Computed values

| Crystal | Space group | System | Functional | Remark | Surface energy γ [J/m²] |
|---|---|---|---|---|---|
| Sc-Pd-Cu compound ScPd<sub>2</sub>Cu | I4/mmm | (100) slab, d<sub>slab</sub> = 10.1 Å | DFT (r2SCAN) | - | 1.72 |
| (110) Ag<sub>3</sub>GeS<sub>4</sub> surface | Pmn2<sub>1</sub> | d<sub>slab</sub> = 10.2 Å | vdW-DF-cx | doubtful: it includes the strain energy of another functional's geometry | 0.33 |
| MgAu2Ga | P63/mmc | (10-10) surface, 11.4 Å film | DFT (r2SCAN) | - | 1.29 |
| (110) SrSiAs<sub>2</sub> surface | I-42d | d<sub>slab</sub> = 5.0 Å | hybrid DFT (HSE06) | - | 0.51 |
| In-Ga-Al compound InGa<sub>4</sub>Al | C2/m | (100) slab, d<sub>slab</sub> = 6.8 Å | DFT (r2SCAN) | - | 0.42 |
| Au-Ag-Al compound Au<sub>5</sub>Ag<sub>2</sub>Al | Pbam | (100) slab, d<sub>slab</sub> = 8.4 Å | EAM (force field) | - | 1.22 |
| cesium lead fluoride Cs<sub>2</sub>PbF<sub>6</sub> | P-3m1 | (10-10) slab, d<sub>slab</sub> = 11.1 Å | mBEEF | doubtful: it includes the strain energy of another functional's geometry | 0.21 |
| Ir-Cu compound Ir<sub>8</sub>Cu | I4/mmm | (100) slab, d<sub>slab</sub> = 8.1 Å | HISS | doubtful: it includes the strain energy of another functional's geometry | 3.28 |
| (110) Zr<sub>5</sub>NO<sub>2</sub> surface | C2/c | d<sub>slab</sub> = 9.8 Å | hybrid DFT (HSE06) | doubtful: it includes the strain energy of another functional's geometry | 1.75 |
| (110) Ba<sub>2</sub>CaTeO<sub>6</sub> surface | Fm-3m | d<sub>slab</sub> = 5.9 Å | DFT (r2SCAN) | - | 1.21 |
| Mg2Ru2Sn | P4/mbm | (100) surface, 9.9 Å film | DFT-PBEsol | - | 1.65 |
| NbW | Fd-3m | (111) surface, 11.1 Å film | PBEsol+SOC | - | 3.23 |
| Nb-W compound Nb<sub>2</sub>W<sub>5</sub> | R-3m | (0001) slab, d<sub>slab</sub> = 12.9 Å | mBEEF | doubtful: it includes the strain energy of another functional's geometry | 3.50 |
| (10-10) Zr<sub>6</sub>SiSb<sub>2</sub> surface | P-62m | d<sub>slab</sub> = 13.0 Å | optPBE-vdW | doubtful: it includes the strain energy of another functional's geometry | 1.52 |
| Ti-Ir-Ga compound Ti<sub>5</sub>IrGa<sub>2</sub> | I4/mmm | (100) slab, d<sub>slab</sub> = 6.8 Å | DFT-PBEsol | - | 2.06 |
| Ti-Nb compound TiNb<sub>3</sub> | Fm-3m | (110) slab, d<sub>slab</sub> = 18.4 Å | DFT-PBEsol | - | 2.18 |